- beta-silicon nitride, O_i-C_N pair, charge 0, spin 1/2, on the N site with 3 Si at a mean 1.74 Å, about Cs symmetry, nucleus: O with 1 C at 1.37 Å, part of the defect and with the most spin: DD-PBE0 on HSE06 geometries isotropic ¹⁷O hyperfine coupling a -42.2 MHz, axial ¹⁷O hyperfine coupling b (A∥ = a + 2b) -109 MHz, quadrupole coupling eQVzz/h of ¹⁷O 13.1 MHz, net spin on the atom (in its Voronoi cell) 0.673 electrons
- the reaction Ta(NH2)F3* → Ta(NH)F3* + H* on N-terminated ε-TaN(10-11): optB88-vdW//rev-vdW-DF2 (remark: the same calculation in rev-vdW-DF2 missed its lab check) activation barrier from the adsorbed reactant 1.17 eV
- In-Ga-Zn oxide (amorphous, 1:1:2 metal atomic ratio), In atom (bonded to 5 O at 2.08 to 2.35 Å), non-defective cell, melt-quench realization 4: r²SCAN with semicore states (remark: such values missed their lab check, which had only other elements; a learned potential made the glass) quadrupole coupling C_Q of ¹¹⁵In -274 MHz
- an isolated pair of neutral Xe and Ba atoms, lowest electronic state found, classical scattering by the repulsive part of the potential, by centre-of-mass energy: scalar-relativistic PBE0 (remark: not checked against measurements) momentum-transfer cross section (at 100 eV) 7.08 Å², momentum-transfer cross section (at 300 eV) 4.19 Å², momentum-transfer cross section (at 1000 eV) 2.21 Å², momentum-transfer cross section (at 3000 eV) 1.16 Å²
- BiAuCa (space group P63mc, hexagonal), geometry optimized at the r²SCAN level: r²SCAN with spin–orbit coupling + Boltzmann transport with a constant relaxation time (remark: the same calculation in r2SCAN missed its lab check on Hall coefficients for a constant mean free path; without dispersion, so weakly bound layers or chains may lie too far apart; its Fermi surface is small, so slight doping could change this greatly; the mean Hall coefficient's sign depends on the scattering that is assumed; so anisotropic that a polycrystal's value can lie far from the mean) ordinary weak-field Hall coefficient at 295 K (negative if electron-like) (field along a) 14.7 ×10⁻¹⁰ m³/C, ordinary weak-field Hall coefficient at 295 K (negative if electron-like) (field along c) -149 ×10⁻¹⁰ m³/C, ordinary weak-field Hall coefficient at 295 K (negative if electron-like) (averaged over directions) -39.8 ×10⁻¹⁰ m³/C
- second transition state in the aqueous cleavage of the Si-O bond of Si(OPO(OH)2)(OSiH3)2-OSiH3 (a cluster model of SiO2) by water (helped by H3PO4), 3 further explicit waters, etchant at 1 mol/L, associative path; at this point: 2 H transfers: B3LYP-D4/C-PCM Si-O distance (bond to the leaving group) 1.653 Å, magnitude of the imaginary frequency 380 cm-1
- the gas-phase dissociative electron attachment e⁻ + TaCl5(AsH3) → TaCl4(AsH3) + Cl⁻: ωB97M-V//ωB97X-D3(BJ) (remark: not checked against measurements) thermochemical threshold energy at 0 K -0.04 eV
- thermal ALD of CoSi2 on Si-terminated CoSi2(111) from Co(CH2CHCH2)(CO)3, then SiH2Cl2, doses: 10 Pa for 2 s then 100 Pa for 10 s, with 5 s purges: a mean-field microkinetic model on rev-vdW-DF2 (worse than guessing on published processes) (remark: this model missed its lab check; growth from the precursor alone may be false; the model has no sink for the precursor's carbon, so any that stays limits growth; saturation is unsure, as dense layers rebuild the surface; unlimited, CVD-like growth from an endless supply of gas, off the film's composition, with solid C favoured) net Co growth per cycle (300 °C) 2.0 atoms/nm², net Si growth per cycle (300 °C) 1.1 atoms/nm²
- amorphous In-Zn oxide (In:Zn = 1:2), O atom (bonded to 1 In and 3 Zn; 1.85 Å from the defect) at interstitial H (charge -1; as a hydroxyl; nearest metals Zn at 2.3 Å, Zn at 2.6 Å, Zn at 2.6 Å, Zn at 2.6 Å and Zn at 2.7 Å): r²SCAN (remark: not checked against measurements; a learned potential made the glass; it may ionize in a larger cell; metals trap two of the electrons, and in HSE06 such forms are almost never as stable as charge +1; without the cell's charged background, about 0.2 eV higher per unit of positive charge; with the core hole its sign may differ) initial-state O 1s binding-energy shift (relative to its element's mean in the defect-free film) -0.10 eV, initial-state O 1s binding-energy shift (relative to the same atom without the defect) 0.17 eV
- reaction Ni(iPr-dad)2(g) + SiH3CH3(g) → NiSi(s) + 11/3 CH3CCH(g) + 2 CH3CN(g) + 2 HCN(g) + 23/3 H2(g), iPr-dad: 1,4-diisopropyl-1,4-diazabutadiene: r²SCAN+rVV10//rev-vdW-DF2 (remark: this method missed its lab check, putting depositions too far uphill) electronic reaction energy 15.01 eV, reaction free energy with each gas at 1 bar (200 °C) 3.43 eV, reaction free energy with each gas at 1 bar (300 °C) 1.43 eV, reaction free energy with each gas at 1 bar (400 °C) -0.58 eV
- a free-standing (-111) film of 6 cation layers cut from monoclinic (P21/c) ZrO2, bare, doped with 1 Ge for Zr per 44 Å² cell, dopants in the second cation layer: r²SCAN+rVV10 (remark: this method missed its lab check) segregation energy from the film's middle (negative if favorable) -0.045 eV per Ge
- GaN (gallium nitride), V_Ga-Fe_Ga pair, charge -3, spin 5/2, about C1 symmetry, nucleus: Ga with 4 N at 1.85 to 1.99 Å, 3.14 Å from the atom with the most spin: r²SCAN on HSE06 geometries quadrupole coupling eQVzz/h of ⁶⁹Ga -25.6 MHz, net spin on the atom (in its Voronoi cell) 0.024 electrons